Calculated properties

compound & symmetry & case & theory & remark & step formation energy per period at chemical potentials midway between the elemental limits [meV] & formation energy per unit length of step edge (chemical potentials centered between the pure-element bounds) [meV/Å] & nickel-rich step-edge formation energy per repeat (μ_Ni at its pure-element value) [meV] & aluminum-rich step-edge formation energy per repeat (μ_Al at its pure-element value) [meV] \\
\hline
NiAl & Pm-3m & step along [1-10] on the (110) surface, unreconstructed, one layer high, from the vicinal (3 3 -1) surface with terraces 8.6 Å wide, second lowest-energy edge termination in PBEsol at midway chemical potentials, whose least coordinated atom is Ni with 7 neighbours, with 0.5 fewer Al atoms per period than the crystal and its terraces would have & RPBE on rescaled PBEsol geometries & the same calculation in r2SCAN+rVV10 missed its lab check & 705 & 170.9 & 383 & 1027 \\